formula, symmetry, method, energy of formation [eV/atom]
Cr4AlTe8, F-43m, DFT-PBEsol, -0.2